Calculated properties

Formula, Space group, System, Method, Remark, Result
"SiMe3(NHSiMe3) adsorbed on Ge(100)-(2×1), with one H on each dimer atom", -, "coverage 0.78 per nm², intact", r²SCAN+rVV10, -, deformation energy of the substrate 0.01 eV; adsorbate strain energy (distortion/interaction analysis) 0.01 eV; interaction energy between the deformed adsorbate and the deformed surface -0.51 eV; nonlocal correlation contribution to the adsorption energy (dispersion) -0.45 eV
the gas-phase reaction [AlMe2(OtBu)]2 → 2 AlMe2(OtBu), -, -, a collision-limit estimate on r²SCAN-D4//PBE0-D3(BJ), not checked against measurements, log10 of an upper bound on the high-pressure rate constant in s⁻¹ at 200 °C -6.7; log10 of an upper bound on the high-pressure rate constant in s⁻¹ at 300 °C -1.8; log10 of an upper bound on the high-pressure rate constant in s⁻¹ at 400 °C 1.6
gas-phase abstraction reaction of SiCl4 with CH3 to give SiCl3 and CH3Cl, -, -, CCSD(T)//ωB97X-D3(BJ), -, heat of reaction ΔH at 298 K 111.3 kJ/mol
amorphous SiO2 surface bearing 4.1 OH groups per nm², -, "reaction O-H* + RuO4 → O-RuO3(OH)* at a full inhibitor layer of 1,2,4-triazole (bound by triazole + OH* → C2H2N3* + H2O; 3.4 per nm²), 1.45 nm² cell, gas at 10 Pa", transition-state theory on rev-vdW-DF2//r²SCAN+rVV10, "not checked against measurements; an unconfirmed saddle; one patch of a glass that a learned potential made; the product can fall back, so it assumes a further step that takes 1 s; the slab has a lower form; with estimated vibrations", "log10 of the net rate per site in s⁻¹ at 150 °C, ignoring competing reactions -29.5; log10 of the net rate per site in s⁻¹ at 250 °C, ignoring competing reactions -26.2; log10 of the net rate per site in s⁻¹ at 350 °C, ignoring competing reactions -23.9"
GeAsSe, "Pnna, orthorhombic", substitutional N on the Se site, r²SCAN+rVV10 with HSE06 band edges, such peaks were too low in GaN; this method missed its lab check on levels, "free-to-bound emission peak (radiative electron capture, initial q = 0) 1.21 eV"
O_i near the a-Al2O3/a-InGa3Zn2O8 interface, -, "1.2 Å into the amorphous Al2O3 from interface 2, bonded to 1 Ga + 1 O + 1 Zn at charge +2, bonded to 2 Al + 1 Zn at charge -2", HSE06, one site in one model; shallow levels aren't counted; includes a wider rearrangement of the stack; its depth differs with its charge, stable charge state at the VBM of amorphous InGa3Zn2O8 2 e; defect charge state with the Fermi level at the conduction band edge of amorphous InGa3Zn2O8 -2 e
interstitial H near the monoclinic HfO2(001)/amorphous SiO2 interface, -, "0.6 Å into the monoclinic HfO2 from interface 2, bonded to 1 O at charge +2, bonded to 1 Hf + 1 Si at charge -1", HSE06, "one site in one model; a metastable level; a lower state of another sort isn't counted; the H stays a proton, with its electrons on the stack's own atoms; its depth differs with its charge; this method missed its lab check", trap level Et(+1/0) above EV of monoclinic HfO2 5.14 eV; depth of the +1/0 charge transition level (CTL) below the CB edge of monoclinic HfO2 0.54 eV; +1/0 trap level above the valence band edge of amorphous SiO2 5.75 eV; (+1/0) charge transition level below the CBM of amorphous SiO2 1.72 eV; trap level Et(0/-1) above EV of monoclinic HfO2 3.25 eV; depth of the 0/-1 charge transition level (CTL) below the CB edge of monoclinic HfO2 2.43 eV
O vacancy near the interface of HfO2/SiO2 on Si(110), -, "1.5 Å into the amorphous HfO2 from interface 2, the first interface of SiO2 with HfO2, at a site bonded to 3 Hf", HISS, one site in one model; the same calculation in HSE06 missed its lab check, (+1/0) charge transition level above the Si VBM 0.96 eV
bcc Mo(110) / Si-terminated fluorite CoSi2(111) junction, -, "listed from the bottom up, matched at 15:8 surface cells, strained by up to 2.4%, each crystal's close-packed rows turned from the last one's by 5°", PBEsol, the same calculation in r2SCAN missed its lab check; an idealized interface; a layer is distorted or partly rebuilt, "W_adh, CoSi2 on Mo 3.83 J m⁻²"
wurtzite AlN with Mg on 12.5% of the cation sites and Sn on 12.5% of the cation sites, -, "stress-free, one quasi-random Al36Mg6Sn6N48 cell", HSE06, this method missed its lab check, calculated electronic band gap (counting any defect levels) 2.91 eV
the gas-phase reaction WBr4 → WBr3 + Br, -, -, optB88-vdW//PBE0-D3(BJ), not checked against measurements, ΔH_rxn at 298 K 329.4 kJ/mol
"dissociative (e,2e) ionization of gas-phase P(CF3)2 to CF3⁺ and neutral P(CF3)", -, -, B2GP-PLYP-D3(BJ)//ωB97X-D3(BJ), not checked against measurements, thermochemical reaction threshold ΔE(0 K) 11.73 eV
Ni in place of one Si atom in the top plane of the Ru/Si-terminated CsCl-type RuSi(110) surface, -, -, rev-vdW-DF2, -, height of the nickel atom over the uppermost atoms of the pristine surface 0.02 angstrom; off-center displacement of Ni 0.02 angstrom; nearest-neighbor Ni–Ru distance 2.61 angstrom; nearest-neighbor Ni–Si distance 2.69 angstrom; net charge on nickel (Bader partitioning) 0.04 e; greatest distance moved by a host atom 0.24 angstrom
gas-phase dissociative ionization e⁻ + Ta(NtBu)(NH2)3 → Ta(NtBu)(NH2)2⁺ + NH2 + 2 e⁻, -, -, r²SCAN-D4//ωB97X-D3(BJ), not checked against measurements, thermochemical reaction threshold ΔE(0 K) 10.51 eV
CoCl2(10-14) facet, -, "reaction Co(THF)* + THF(g) → Co(THF)2* at a top Co atom (originally bonded to 5 Cl), 1.49 nm² cell", ωB97M-V//r²SCAN+rVV10, not checked against measurements, ΔE_uptake of the ligand -0.50 eV
In-Zn-O in the amorphous phase (In:Zn at. ratio 2:1), -, "O atom (bonded to 4 In; 3.21 Å from the defect) at an O vacancy (charge 0; the missing O was bonded to 3 In; nearest metals In at 1.7 Å, In at 1.8 Å, In at 2.8 Å, In at 3.3 Å and In at 3.7 Å)", LAK on r²SCAN geometries, "such values missed their lab check; a learned potential made the glass; the sign means little, as η is near 1", ¹⁷O quadrupole coupling C_Q (eQV_zz/h) 1.87 MHz
adlayer of Cp on Al-terminated Al3Ta(110), -, 1.4 nm² cell, optB88-vdW//rev-vdW-DF2, "not checked against measurements; a forced packing, past saturation", "E_form per adsorbate (mean, 5.0 nm⁻², reference states CH4(g), H2(g)) 5.84 eV"
copper dialuminide, "I4/mcm, tetragonal", "I in an interstitial position, most stable site, I taken from I2 gas", r²SCAN+rVV10 on rescaled r²SCAN geometries, "not checked against measurements; the small cell strains the interstitial, raising its energy", solution energy without ZPE correction 4.43 eV; E_sol incl. r2SCAN ZPE 4.45 eV
an O vacancy holding one H in amorphous In-Ga-Zn oxide (In:Ga:Zn = 4:2:3), -, "charge +1, with H bonded to In at 1.87 Å, In at 2.06 Å, Zn at 2.21 Å, and 2.64 Å from the nearest O", r2SCAN, a learned potential made the glass; this method's wavenumbers just missed their lab check, top harmonic frequency among the H vibrations 1330 1/cm; Bader net charge on hydrogen -0.45 e
bare (111)-oriented silver surface, -, "ordered monolayer of the phosphonic acid C12H27O3P (R-PO(OH)2 → RPO3H* + ½ H2, R = dodecyl), 3.47 molecules per nm², 1 per cell", r²SCAN+rVV10 on rev-vdW-DF2 geometries, this kind of calculation missed its lab check; such changes were mostly too negative, work function change upon coating -0.55 eV
Mo(CO)(a) → Mo(a) + CO(a) on the Mo5Si3(110) surface terminated by Si, -, -, optB88-vdW//rev-vdW-DF2, this method puts whole depositions too far uphill, reaction energy for separately adsorbed reactants and products 0.74 eV
first-order saddle point for formation of SiH3SiH2 and H2 from Si2H6 and atomic H via gas-phase abstraction, -, doublet path, ωB97X-D3(BJ), -, imaginary-mode wavenumber (magnitude) 930 1/cm; sum of Hirshfeld charges on the atoms of the first reactant 0.02 e; total spin population on the atoms of the first reactant 0.32
amorphous TiO2 surface bearing 4.1 OH groups per nm², -, "reaction BuPO3H2 → O2P(OH)Bu* + H* (by O-H scission; BuPO3H2 = butylphosphonic acid), 1.46 nm² cell, gas at 10 Pa", transition-state theory on rev-vdW-DF2//r²SCAN+rVV10, "this method missed its lab check on sticking probabilities; one patch of a glass that a learned potential made; the product can fall back, so it assumes a further step that takes 1 s", "log10 of the net rate per site in s⁻¹ at 150 °C, ignoring competing reactions 1.0; log10 of the net rate per site in s⁻¹ at 250 °C, ignoring competing reactions 0.9; log10 of the net rate per site in s⁻¹ at 350 °C, ignoring competing reactions -0.9; log10 of the net rate per site in s⁻¹ at 450 °C, ignoring competing reactions -3.0"
In-Ga-O in the amorphous phase (In:Ga at. ratio 2:1), -, "O atom (bonded to 3 In and 1 Ga at 1.96 to 2.39 Å), defect-free, quenched sample 1", r²SCAN with semicore states, such values missed their lab check; a learned potential made the glass, ¹⁷O quadrupole coupling C_Q (eQV_zz/h) 4.06 MHz
parallel bilayer of InSe with its upper layer shifted 1/6 of the cell's long diagonal from AbbA AbbA stacking, -, "at +2% biaxial strain, sites lettered from the bottom, anions in capitals, AbbA BccB is at 1/3", r²SCAN+rVV10, not checked against measurements, relative energy with respect to AbbA BccB stacking 62.75 meV per unit cell; vdW gap d_vdW (atomic plane to atomic plane) 3.557 angstrom; electrostatic potential difference (vacuum above minus vacuum below) 2.3 mV
Ru_6 supported on single-layer h-BN, -, "lowest form found, unreacted with the surface", PBEsol, the same calculation in r2SCAN+rVV10 missed its lab check, "Eb = [n E_adatom/slab − E_cluster/slab − (n − 1) E_slab]/n 3.04 eV; binding energy of one atom to the rest of the adsorbed cluster, relative to an isolated adatom (positive if bound) 4.12 eV; ΔE per atom relative to bulk metal 3.11 eV; cluster binding energy per atom with respect to atoms in vacuum (> 0 if bound) 4.66 eV; dissociation energy into adsorbed 4-atom and 2-atom clusters 6.42 eV; dissociation energy into adsorbed 3-atom and 3-atom clusters 7.15 eV"
MoO(C2H4)Cl3* fragmentation step giving MoOCl3* + C2H4* on an Mo(110) slab, -, -, optB88-vdW//rev-vdW-DF2, "the same calculation in rev-vdW-DF2 missed its lab check; only an estimate, as no saddle converged", Ea from the adsorbed reactant 1.13 eV
titanium disilicide, "Fddd, orthorhombic", "dissolved Co, rich limits set by the pure elements or spontaneous vacancies, ignoring other compounds", RPBE on r²SCAN geometries, the same calculation in r2SCAN missed its lab check; this route is in doubt, "equilibrium activation energy Q for diffusion via Ti vacancies in the Ti-rich limit, measured from its lowest-energy site 8.48 eV; activation energy for Si-vacancy-mediated diffusion at equilibrium under Ti-rich conditions, referenced to the most stable site 1.87 eV; activation energy for Ti-vacancy-mediated diffusion at equilibrium under Si-rich conditions, referenced to the most stable site 5.77 eV; equilibrium activation energy Q for diffusion via Si vacancies in the Si-rich limit, measured from its lowest-energy site 3.80 eV"
bare (110)-oriented tungsten surface, -, "surface W atom (bonded to 10 W, and to O of the adsorbate; level with the adsorbate-free surface's top heavy atom) beside the adsorbed product of the step MoO2Cl2 → MoO2Cl* + Cl*, coverage 0.88 per nm²", RPBE ΔSCF on r²SCAN+rVV10 geometries, "its lab check passed, but had no case like this; the product may have lower forms", binding energy Eb of the tungsten 4f7/2 level with respect to the Fermi energy after calibration to one experimental line 31.21 eV; EB(W 4f7/2) − EB(substrate W 4f7/2) -0.18 eV
gas-phase ion-pair formation e⁻ + Ta(NtBu)Br → TaBr⁻ + NtBu⁺ (rearranged) + e⁻, -, -, PBE0-D3(BJ)//ωB97X-D3(BJ), not checked against measurements; a ground state's spin is unsure, thermochemical reaction threshold ΔE(0 K) 10.59 eV
neutral Zn atom interacting with a neutral Hf atom in vacuum, -, "lowest electronic state found, spin-unrestricted", scalar-relativistic r²SCAN, -, expectation value of the total spin-squared operator S² at r = 0.35 Å 2.38; expectation value of the total spin-squared operator S² at r = 0.4 Å 2.05; expectation value of the total spin-squared operator S² at r = 0.45 Å 2.01; expectation value of the total spin-squared operator S² at r = 0.5 Å 2.01; expectation value of the total spin-squared operator S² at r = 0.6 Å 6.01; expectation value of the total spin-squared operator S² at r = 0.7 Å 6.02
gaseous ScCp2Cl, -, 10 Pa in 100 Pa of N2, unimolecular rate theory on ωB97M(2)//PBE0-D3(BJ), the same calculation in ωB97M-V missed its lab check on main-group rates; faster routes may be missing, "log10 of an upper bound on the total one-step unimolecular decomposition rate in s⁻¹ at 100 °C -43.1; log10 of an upper bound on the total one-step unimolecular decomposition rate in s⁻¹ at 200 °C -27.9; log10 of an upper bound on the total one-step unimolecular decomposition rate in s⁻¹ at 300 °C -18.3; log10 of an upper bound on the total one-step unimolecular decomposition rate in s⁻¹ at 400 °C -12.4; T at which k_uni,max = 0.01 s⁻¹ (upper bound, all one-step unimolecular decomposition channels) 715 °C"